{"compound": "borosilicate glass with an atomic ratio B:Si = 4:15 (modeled as Si30B8O72)", "system": "reaction B-O + HF → B-F + H-O of one molecule with one B-O bond, at one 1.38 Å bond picked for a low product, with the attacked B bonded to 3 O, and the leaving O to 2 B at an angle of 130° to the bond, in the product", "method": "r2SCAN+rVV10", "remark": "the glass is a bond-switching model", "atoms-in-molecules (AIM) charge on the B undergoing attack [e]": 2.46, "Bader charge q(O) of the leaving atom [e]": -1.44, "q_Bader(F of the molecule) [e]": -0.85, "QTAIM charge of the transferred H atom [e]": 0.66}
{"compound": "amorphous SiBCN with 8% H (modelled as Si28B24N54C8H10)", "system": "reaction B-C + H2 → B-H + H-C of one molecule with one B-C bond, at one 1.61 Å bond picked as typical, with the attacked B bonded to 2 N and 1 C, and the leaving C to 1 B and 3 Si at angles of 102°, 110° and 132° to the bond, in the product", "method": "r2SCAN+rVV10", "remark": "the glass is a bond-switching model", "atoms-in-molecules (AIM) charge on the B undergoing attack [e]": 2.12, "Bader charge q(C) of the leaving atom [e]": -2.14, "Bader charge on the attacking H atom of the molecule [e]": -0.64, "QTAIM charge of the transferred H atom [e]": 0.02}
{"compound": "Si28B6P4O75 glass (a borophosphosilicate with Si, B and P in the atomic proportions 14:3:2)", "system": "reaction B-O + NH3 → B-NH2 + H-O of one molecule with one B-O bond, at one 1.37 Å bond picked for a low transition state, with the attacked B bonded to 3 O, and the leaving O to 1 B and 1 Si at an angle of 144° to the bond, before the molecule comes", "method": "r2SCAN+rVV10", "remark": "the glass is a bond-switching model", "atoms-in-molecules (AIM) charge on the B undergoing attack [e]": 2.44, "Bader charge q(O) of the leaving atom [e]": -1.63}